Simulation summary

Calculations on a (130)-oriented ZrHf2LuN5 surface (#63) with r2SCAN yield an IP of 3.7 eV.
Calculations on Ga8Hg14CuAg8GdS32 (#1) with r2SCAN (remark: the magnetic order is undecided) yield a largest atom-resolved magnetic moment of 6.97 Bohr magnetons, a μ_0M_s of 0.05 T and an energy advantage of parallel spin alignment over the best alternative arrangement of 0.0 meV per magnetic atom.
Calculations on Nb6Li5KO12 (#157) with r2SCAN yield a V/N of 10 Å³/atom.
Calculations on a (10-14)-oriented rhombohedral MoB2 surface with the study of adsorption in HSE06 (starting from r2SCAN's structures) yield a ΔE_O* (HSE06) of -0.80 eV.